## TiO2:Ca,F (rutile, 1 Ca_Ti + 2 F_O in 16 f.u.), most stable configuration found, cell and ions fully relaxed, P1 symmetry, ideal rutile axes (a ≤ b)
DFT-LDA results
remark: not checked against measurements; the rutile cell can't hold a distortion that may lower it; the cell is polar, so this may be a frozen ferroelectric's response; undoped rutile TiO2 comes out much too soft; includes local shifts around the defects
ionic polarisation using formal charges: 3.3 μC/cm²

## single F dopant replacing a host atom 1.8 Å under the Rh(100) surface
RPBE on rescaled rev-vdW-DF2 geometries results
remark: the same calculation in rev-vdW-DF2 missed its lab check on pure metals; metastable, as the impurity lies over 1 eV lower away from the site
formation energy of substitutional F on the Rh site relative to HF(g) − 1/2 H2(g) and Rh(s): 3.97 eV
E_segr from a like site at 3.7 Å depth to this site (negative if exothermic): 0.12 eV

## perovskite-type CaHfO3, (001)-oriented film under -2% biaxial strain, space group P21/m
DFT (PBEsol) results
remark: not checked against measurements
lowest optical phonon frequency ω(Γ) for the 20-atom cell with no LO-TO correction: 80 1/cm
maximum zone-center optical frequency ω_max for the 20-atom cell excluding LO-TO splitting: 816 1/cm

## gas-phase reaction Si(CH3)3(NHSi(CH3)3) + SiH3NHSiH3 → Si(CH3)3(N(SiH3)2) + Si(CH3)3(NH2), second reactant: a molecular model of an imide bridge; surface modeled: silicon nitride
ωB97X-D3(BJ) results
d(Si-N) for the reacting bond of reactant 1: 1.73 Å
Mayer's bond order for the reacting silicon-nitrogen bond in the first-listed reactant: 1.08
Hirshfeld charge q(Si) at the first reactant's reaction site: 0.42 e
length of the hydrogen–nitrogen bond that reacts in the second reactant: 1.01 Å
BO_Mayer(H–N) of the reacting bond in reactant 2: 0.91

## zircon-type hafnium silicate, antisite Si on the Hf sublattice paired with an interstitial H atom, charge -1, C1 symmetry, local vibrational mode: the highest of 4, mainly a stretch of Si-H
RPBE at r²SCAN's lattice results
harmonic wavenumber: 2666 1/cm

## surface-fluorinated monoclinic HfO2(-111) (F areal density 18.3 nm⁻²), one impact of a neutral 25 eV Ar atom, incident along the normal, aimed at a point 0.1 Å from the highest atom, which is F, on a line that passes 0.08 Å from F 1.8 Å above the top and 0.69 Å from Hf at the top, slab at 0 K, at the moment of the greatest force on the projectile
r²SCAN molecular dynamics results
remark: one trajectory, not a mean
net force on the projectile: 31.7 eV/Å
distance r from the incident particle to the nearest F atom: 1.53 Å
depth of the incident particle beneath the highest host atom (negative when above): -2.96 Å

## O interstitial in amorphous In-Ga-Zn-O (In:Ga:Zn = 3:1:2)
HSE06 (relaxed in HSE06) results
remark: a learned potential made the glass; not checked against measurements, and a related check on crystals missed
site-to-site standard deviation of the 0/-2 thermodynamic transition level: 0.16 eV
site-to-site standard deviation of the 0/-1 thermodynamic transition level: 0.30 eV
site-to-site standard deviation of the -1/-2 thermodynamic transition level: 0.23 eV
standard deviation over sites of the (0/-2) transition level above the valence band maximum: 0.17 eV
standard deviation over sites of the (0/-1) transition level above the valence band maximum: 0.30 eV
standard deviation over sites of the (-1/-2) transition level above the valence band maximum: 0.25 eV

## V_OH defect (one H inside an O vacancy) in a-In-Ga-Zn-O with In:Ga:Zn = 2:1:1, q = -1, H–In = 1.79 Å, H–Zn = 1.88 Å, nearest O at 2.38 Å from H
r2SCAN meta-GGA results
remark: a learned potential made the glass; this method's wavenumbers just missed their lab check
highest harmonic vibrational frequency of H: 1586 1/cm
Bader charge of H: -0.43 e

## reaction H2O + Si(OH)3(OSiF(OH)2) → SiF(OH)3 + Si(OH)4 in aqueous solution, solutes in molecular (undissociated) form, 1 M in pure water, implicit solvation only
LC-ωPBE-D3(BJ)/SMD//B3LYP-D4 results
remark: checked against only a few measurements
reaction Gibbs energy ΔrG at 25 °C: 3.6 kJ mol⁻¹

## PH* dissociation into H* and P* on the Si-terminated (10-11) surface of hexagonal MoSi2
harmonic transition-state theory on r²SCAN+rVV10//rev-vdW-DF2 results
remark: the same calculation in rev-vdW-DF2 missed its lab check on barriers
log10 of the backward rate constant in site⁻¹ s⁻¹ at 300 °C and unit coverages: 5.2

## a-In–Ga–Zn–O with cation ratio In:Ga:Zn = 1:4:1, O atom (bonded to 2 Ga and 1 Zn; 3.61 Å from the defect) at an O vacancy (charge 0; the missing O was bonded to 3 Ga; nearest metals Ga at 1.5 Å, Ga at 1.7 Å, Ga at 2.3 Å, Ga at 3.1 Å and Zn at 3.1 Å)
r2SCAN meta-GGA results
remark: such values missed their lab check; a learned potential made the glass; the sign means little, as η is near 1
electric quadrupole coupling constant C_Q of the O-17 nucleus: 5.12 MHz
asymmetry ηQ of the quadrupole coupling tensor: 0.91

## interstitial H near the interface of Si0.5Ge0.5 strained to Si(001), depth 1.4 Å in Si (interface 1), bonded to 2 Si in charge state +1 and to 1 Si in charge state -1
HSE06 hybrid DFT results
remark: one site in one model; one charge is only metastable; this method missed its lab check
defect transition level (0/-1) above EV of Si0.5Ge0.5: -0.04 eV
CTL (0/-1) depth below the Si0.5Ge0.5 CBM: 0.77 eV
ε(0/-1) − E_VBM, Si: 0.47 eV
EC − Et (0/-1, Si): 0.65 eV

## α-cristobalite SiO2(101) with 4.9 Q³ silanols/nm², C atom (in a molecule with no bond to the surface; bonded to 2 H and 2 C; C-C 1.52 to 1.53 Å) of intact adsorbed BuPO3H2, at a coverage of 0.61/nm²
PBEsol ΔSCF on r²SCAN+rVV10 geometries results
remark: its lab check passed, but had no case like this
C 1s XPS peak position on a binding-energy scale zeroed at the adsorbate-free surface's vacuum level and calibrated with one measured line: 290.36 eV

## Sc-substituted GaN in the zinc blende structure, with a Sc cation site fraction of 12.5%, stress-free, Ga42Sc6N48 SQS supercell, one configuration
r²SCAN+rVV10 results
remark: not checked against measurements
energy referenced to the wurtzite polymorph: 28.8 meV per formula unit

## CH2C(O)CHCHCHCHCH adsorbed on Mo(110)
RPBE//rev-vdW-DF2 results
remark: the same calculation in rev-vdW-DF2 missed its lab check
formation energy E_f with respect to gaseous CH4, H2O and H2: 7.01 eV

## clean Ge0.875Sn0.125(001)-2×1, strained to the lattice of Ge (−1.9%), reaction PH3(g) → PH2* + H* (dissociative adsorption) at the two atoms of one dimer (bare Ge and bare Ge), 2.56 nm² cell
r²SCAN+rVV10 results
remark: not checked against measurements; one random arrangement of the alloy
adsorption energy before reaction, E(adsorbed) − E(separated): -1.03 eV
E(product) − E(separated reactants): -1.53 eV

## pristine Ru(0001), reaction Ru(PhEt)(Et-chd) → Ru(PhEt)* + Et-chd* (Ru(PhEt)(Et-chd) = (1-ethyl-1,4-cyclohexadiene)(ethylbenzene)ruthenium) at a full inhibitor layer of ethanol (bound by EtOH → C2H5O* + ½ H2; 5.7 per nm²), less one molecule per cell,, in-plane cell area 1.57 nm², pressure of the gas 10 Pa
transition-state theory on rev-vdW-DF2//r²SCAN+rVV10 results
remark: not checked against measurements; a by-product's leaving isn't counted; from a constrained structure, not a true saddle; the inhibitors move aside, over an unknown barrier; the product can fall back, so it assumes a further step that takes 1 s; the top may be a constrained point on the way into the layer; with estimated vibrations
log10 of the net rate per site in s⁻¹ at 150 °C, for this reaction in the absence of competing ones: -26.1
log10 of the net rate per site in s⁻¹ at 250 °C, for this reaction in the absence of competing ones: -24.0
log10 of the net rate per site in s⁻¹ at 350 °C, for this reaction in the absence of competing ones: -22.5

## gas-phase ion-pair formation e⁻ + IrCp(CO)(PH3) → IrCp(CO)⁻ + PH3⁺ + e⁻
PBE0-D3(BJ)//ωB97X-D3(BJ) results
remark: not checked against measurements
0 K thermochemical threshold energy: 10.71 eV

## bare Ir(111) surface, C atom (bonded to 3 H and C) of intact adsorbed Pt(MeCp)Me3, at a coverage of 0.98/nm²
RPBE ΔSCF on r²SCAN+rVV10 geometries results
remark: its lab check passed, but had no case like this
binding energy Eb of the carbon 1s level with respect to the Fermi energy after calibration to one experimental line: 284.66 eV

## 3C-gallium phosphide, H dopant on a P site, q = +2, H relaxed off-site, no electron–phonon scattering
PBEsol (partly with r²SCAN force constants) + T-matrix and Boltzmann transport results
remark: the same calculation in r2SCAN missed its lab check on dopants that give free carriers; the defect's scattering is probably a little low; rough, as it's largely extrapolated to long waves; rough, as an atom is too loosely held to be harmonic
phonon heat conductivity for 1 × 10²¹ defects per cubic centimeter at 300 K: 6.59 W/m·K

## added Ni atom in a-SiCN:H (H content 39 at.%), charge state q = 0, lowest-energy site per supercell, averaged over supercells
r2SCAN meta-GGA results
remark: the glass is a bond-switching model
Bader charge of Ni: -0.09 e
total spin moment of the cell: 0 Bohr magnetons

## isolated neutral C–Ne diatomic system, most stable electronic state found, E = 0 for the dissociated atoms
scalar-relativistic PBE0 results
remark: not checked against measurements
interaction energy ΔE_int at 0.7 Å: 53.46 eV
interaction energy ΔE_int at 0.8 Å: 30.61 eV
interaction energy ΔE_int at 0.9 Å: 18.13 eV
interaction energy ΔE_int at 1 Å: 11.18 eV
interaction energy ΔE_int at 1.1 Å: 7.197 eV
interaction energy ΔE_int at 1.2 Å: 4.807 eV

## gas-phase dissociative ionization e⁻ + GaBr3(SMe2) → GaBr2(SMe2)⁺ + Br + 2 e⁻
ωB97M-V//ωB97X-D3(BJ) results
remark: not checked against measurements
0 K thermochemical threshold energy: 10.06 eV

## isolated neutral He–Sb diatomic system, lowest electronic state found, unrestricted calculation
scalar-relativistic r²SCAN results
number of excess majority-spin electrons at a distance of 1.4 Å: 1
number of excess majority-spin electrons at a distance of 1.5 Å: 1
number of excess majority-spin electrons at a distance of 1.6 Å: 1
number of excess majority-spin electrons at a distance of 1.8 Å: 1
number of excess majority-spin electrons at a distance of 2 Å: 3
number of excess majority-spin electrons at a distance of 2.2 Å: 3

## a-In–Ga–Zn–O with cation ratio In:Ga:Zn = 1:2:1, O atom (bonded to 2 In, 1 Ga and 1 Zn; 2.55 Å from the defect) at an O vacancy holding one H (charge +1; as H on metal; the missing O was bonded to 3 In and 1 Ga; nearest metals In at 1.9 Å, In at 2.5 Å, In at 2.6 Å, Ga at 2.7 Å and Zn at 3.0 Å)
HSE06 on r²SCAN geometries results
remark: such values missed their lab check; a learned potential made the glass; includes a lasting rearrangement of the glass
electric quadrupole coupling constant C_Q of the O-17 nucleus: -2.24 MHz

## 2-dimethylaminoethanol adsorbed on hydroxylated α-Al2O3(0001), with 15.3 bridging OH per nm², coverage 0.73 per nm², intact
r²SCAN+rVV10 results
shortest hydrogen-to-acceptor distance, O-H···O, with the H from the adsorbate: 1.61 Å
maximum change in O–H bond length upon adsorption: 0.029 Å

## gaseous SeH(nPr)
PBE0-D3(BJ) results
central-atom-to-ligand Se-H distance: 1.467 Å
central-atom-to-ligand Se-C distance: 1.955 Å
IAO charge on the central Se: -0.04 e
net Bader charge on the Se center: 0.15 e

## wurtzite-phase Al0.67Sc0.33N(0001) layer between two aluminum (111) contacts held at the same potential, 8 cation planes thick, ordered alloy with zigzag chains of the rarer cation, fcc Al strained to fit the film, abrupt single-domain model, with 1/3 O added for each outermost cation at its top interface, polarized away from the top interface
RPBE on r²SCAN+rVV10 geometries results
remark: the same calculation in HSE06 missed its lab check; an electrode reconstructed
electron Schottky barrier height with polarization pointing away from the interface: 1.71 eV
electron barrier Φe at the interface with positive bound polarization charge: 0.86 eV
hole Schottky barrier height with polarization pointing away from the interface: 1.01 eV
hole barrier height for polarization directed toward the interface: 1.86 eV

## isolated neutral N–Hg diatomic system, lowest electronic state found, unrestricted calculation
scalar-relativistic r²SCAN results
number of excess majority-spin electrons at a distance of 0.5 Å: 1
number of excess majority-spin electrons at a distance of 0.6 Å: 1
number of excess majority-spin electrons at a distance of 0.7 Å: 1
number of excess majority-spin electrons at a distance of 0.8 Å: 1
number of excess majority-spin electrons at a distance of 0.9 Å: 1
number of excess majority-spin electrons at a distance of 1 Å: 1

## atomic carbon on Pd(100), 1.6 × 10¹⁴ C atoms/cm², lowest-energy position
rev-vdW-DF2 results
remark: this method missed its lab check on pure metals
C adsorption energy relative to gas-phase CH4 − 2 H2 (negative = exothermic): 0.77 eV

## pristine W(110), reaction HfCp(NMe2)3 → C11H22HfN3* + H* (by C-H scission; HfCp(NMe2)3 = (cyclopentadienyl)tris(dimethylamido)hafnium) at a full inhibitor layer of hexanethiol (bound by HexSH → C6H13S* + ½ H2; 6.1 per nm²), 1.48 nm² supercell
optB88-vdW//r²SCAN+rVV10 results
remark: not checked against measurements; from a constrained structure, not a true saddle; other bonds change too; the inhibitors move aside, over an unknown barrier
saddle-point energy relative to the isolated reactants: 11.91 eV
barrier height measured from the adsorbed state: 12.48 eV
shift of the transition-state energy by the inhibitor, inhibited less uninhibited surface, each at its best site: 14.43 eV

## isolated neutral Mo–Bi diatomic system, most stable electronic state found, E = 0 for the dissociated atoms
scalar-relativistic CCSD(T) results
remark: not checked against measurements
interaction energy ΔE_int at 0.5 Å: 3992.2 eV
interaction energy ΔE_int at 0.6 Å: 2219.4 eV
interaction energy ΔE_int at 0.7 Å: 1297.7 eV
interaction energy ΔE_int at 0.8 Å: 773.7 eV
interaction energy ΔE_int at 0.9 Å: 476.2 eV
interaction energy ΔE_int at 1 Å: 304.3 eV